DFT results

When the reaction SiHBr* → SiBr* + H* on Si-terminated tetragonal MoSi2(112) is calculated with RPBE//rev-vdW-DF2 (remark: the barrier may be too low, as DFT didn't follow the whole path), the Ea from the adsorbed reactant is 0.61 eV.
When an F atom (in F5Mo; bonded to Mo, and to Ti of the surface; one of 4 alike) of the adsorbed product of the step MoF6 → MoF5* + F* on bare TiN(100) (coverage 0.86 per nm²) is calculated with PBEsol ΔSCF on r2SCAN+rVV10 geometries (remark: its lab check passed, but had no case like this; the program warned about the relaxation's electronic state; may be in another magnetic state; the product may have lower forms), the binding energy of the F 1s photoemission line (zero at the Fermi level, calibrated using one measured line) is 684.50 eV.